AsCs<sub>3</sub> in No. 225 (under an applied pressure of 2 GPa) was studied in r2SCAN+SOC, where its compression modulus equals 23 GPa. Within rev-vdW-DF2, S<sub>2</sub>Se<sub>2</sub>SnV in No. 156 ((0001) biaxial strain, ε = -1.6%) is found to have an average DOS within approximately ±0.2 eV of the Fermi level of 0.348 states/eV per atom, a spin polarization ratio near the Fermi energy of 70.98 %, a highest spin moment of any atom of 1.150 μB, an E<sub>strained</sub> − E<sub>unstrained</sub> of 4.992 meV atom⁻¹ and an average in-plane stress (tensile positive) of -2.335 GPa. NbP in I41md was studied in PET-MAD-S 1.6 (machine-learned potential), where its atomic volume equals 16.0 A^3/atom. Bi<sub>2</sub>Mg<sub>2</sub>Sr in No. 164 (with the lattice vectors of CaMg<sub>2</sub>Bi<sub>2</sub>) was studied in TPSS (remark: doubtful), where its CBM effective mass equals 0.28 m_0.